Calculated properties

(20-21) Ga<sub>6</sub>Pd<sub>4</sub>Sr surface [P-6m2, No. 187] / r²SCAN / surface energy: 0.96 J/m2
InHg<sub>2</sub>CuSe<sub>4</sub> [I-42m, No. 121], temperature: 300, grain: 20 / r2SCAN+rVV10 / share of the heat-carrying phonons' scattering that is by four-phonon collisions at 300 K by the Boltzmann equation in r2SCAN: 41.3 % / free path beyond which half of the heat is carried at 300 K by the Boltzmann equation in r2SCAN: 7.8 nm
NaK<sub>2</sub>As [P6<sub>3</sub>/mmc, No. 194], gap: G0W0, wavelength: 589, thickness: 500 / G0W0@r2SCAN (with r2SCAN's spin-orbit coupling added) / computed band gap with spin-orbit coupling: 1.02 eV / computed excess of the least direct gap over the band gap with spin-orbit coupling: 0.00 eV
TiW3 [Immm], (015) surface / r²SCAN / work function: 4.08 eV